Calculated properties

With GGA-PBEsol, we obtain for LiLuS2 [I41/amd] an elastic stiffness coefficient c13 of 24.82 GPa, an elastic stiffness coefficient c33 of 83.48 GPa, an elastic stiffness coefficient c44 of 36.49 GPa, a Poisson's ratio (Hill) of 0.215, a longitudinal sound velocity v_l (polycrystalline) of 4.716 km s⁻¹ and a polycrystalline transverse sound velocity of 2.841 km s⁻¹.
With r²SCAN, we obtain for V_O^× (site 1 of 3) in langasite-type Ba3Fe3Si2TaO14 (46-atom host supercell) (remark: not the ground state) a total spin magnetic moment of the cell of 30 Bohr magnetons and a maximum site-projected spin moment of 3.872 Bohr magnetons.
With HSE06+D3, we obtain for HfSn4Se10 [P-3m1] a theoretical widest band gap in the vicinity of the Fermi level of 1.232 eV and a theoretical E_gap (HOMO-LUMO) of 1.232 eV.
With r²SCAN, we obtain for the (110) ordered Hf1.5Zr0.5Rh surface [P4/mmm] (4.6 Å thick film) a near-Fermi-level density of states (DOS, window half-width ≈ 0.2 eV) of 0.875 states/eV per atom.